First-principles data

r²SCAN run on strontium vanadium sulfide (SrVS3) (space group Cmc21) finished: DOS within ~0.2 eV of EF = 0.378 states/eV per atom, DOS spin polarization near EF = 67.82 %, largest single-site spin moment (m_max) = 0.927 μ_B